Task: estimate the DFT-PBEsol result for P substituting for O in K2NiO2 (I4/mmm) (under -1% of biaxial strain in the (001) plane, 1 in 10).
Answer: length of lattice vector a 3.879 angstrom, c 13.07 angstrom, d_avg (doped site to nearest atom) 1.987 angstrom and change in cell volume per atom 3.000 %

Q: What does DFT-PBEsol give for the B20 chromium monosilicide(001) surface (4.5-Å-thick slab) (remark: doubtful)?
A: The surface formation energy is 2.1 J/m^2.

Task: estimate the HSE06@PBE result for the (010) face of dilead trioxide (Pb2O3) (No. 14) (5.8-Å-thick slab).
Answer: computed smallest valence-to-conduction band gap at the same k-point 2.200 eV

Task: estimate the DFT-PBEsol result for Hg2SSe (No. 156).
Answer: E_form -0.2 eV atom⁻¹

Q: What does DFT-PBEsol give for the (11-20) surface of Pb2SeTe (R-3m) (4.4 Å film)?
A: The average nearest-neighbor distance ⟨dNN⟩ is 2.866 angstrom, the film thickness (nucleus to nucleus) is 2.327 angstrom and the smallest interatomic separation is 2.816 angstrom.

Q: What does DFT-PBE give for PdPtTe4 (C2/m)?
A: The E_form is -0.4 eV atom⁻¹.

Q: What does DFT-PBE give for the (110) face of tetraindium triselenide (In4Se3) (No. 58) (9.3-Å-thick slab)?
A: The VBM depth below vacuum is 4.5 eV.

Task: estimate the r2SCAN+rVV10 result for the MoSi3C4(11-20) surface (No. 156) (4.6-Å-thick slab).
Answer: work function Φ 4.9 eV